- CdBe2S2Se [Imm2], +0.8% uniaxial strain along [100]: DD-r2SCANH theoretical lowest direct band-gap energy E_dir 3.286 eV
- Rb2Ca2SbBi [P4mm], +3% uniaxial strain parallel to [100]: r2SCAN+D4 strain energy 3.823 meV atom⁻¹, uniaxial stress (tension positive) 0.980 GPa